DFT results

crystal  symmetry  case  theory  remark  result
Bi2Os2O7  No. 227  -  mBEEF  doubtful: it includes the strain energy of another functional's geometry  formation enthalpy -1.01 eV per atom
BaHfSb2O8  No. 12  -0.75% isotropic strain within the (001) plane  LDA  -  electron effective mass m* 0.45 m_e